Task: estimate the r²SCAN+rVV10 result for CrMoTe₄ in P6̄m2.
Answer: maximum magnetic moment on an individual atom 2.85 μ_B, saturation magnetisation μ_0M_s 0.00 T, unsigned degree of spin polarisation at E_F 0.00 % and E(lowest non-FM order) − E(FM) -130.3 meV per magnetic atom